Q: What does r2SCAN+rVV10 give for the AgTaO3 defect pyrochlore (fully relaxed, space group F-43m) (remark: not checked against measurements; the defect-pyrochlore cell's phonons weren't tested)?
A: The average bond length at the Ag sites is 2.640 Å, the effective co-ordination number of silver is 5.8, the average bond length at the Ta sites is 1.970 Å and the effective co-ordination number of tantalum is 6.

Task: estimate the r2SCAN+rVV10 result for the perovskite compound AgNbO3 (fully relaxed, space group P21/c) (remark: not checked against measurements).
Answer: average bond length at the Ag sites 2.596 Å, shortest bond distance involving silver 2.388 Å, effective co-ordination number of silver 8, largest Ag displacement magnitude u_max from ideal positions 0.06 Å, average bond length at the Nb sites 1.971 Å and shortest bond distance involving niobium 1.884 Å